Calculated properties

formula  space group  system  functional  atomic shift from the bulk-truncated position perpendicular to the vicinal plane (positive toward the vacuum) [Å]  mean bond-length relaxation (d − d$_{bulk}$)/d$_{bulk}$ [%]
NiAl (nickel monoaluminide)  Pm-3m  [011]-oriented step edge on the aluminum-terminated (100) face, unreconstructed, one layer high, from the vicinal (3 -1 1) surface with terraces 6.1 Å wide, third lowest-energy edge termination in PBEsol at midway chemical potentials, whose least coordinated atom is Al with 4 neighbours, with 1 more Al atom per period than the crystal and its terraces would have, for the Al atom with 9 neighbours within 2.98 Å  PBEsol  0.02  1.0